Simulation summary

formula & symmetry & functional & bulk modulus K [GPa] \\
\hline
MnIr₆Ni₅ & P4/mmm, No. 123 & PET-OMat-S (machine-learned potential) & 251 \\